Computed values

r2SCAN+rVV10 gives C15H16INORu [P-1] an EFG V_zz (I) of 53.9 ×10²¹ V/m², an asymmetry parameter of the electric field gradient at I of 0.03, a magnitude of the I quadrupole coupling constant of 897 MHz and an I NQR frequency ν_NQR (highest line) of 269 MHz.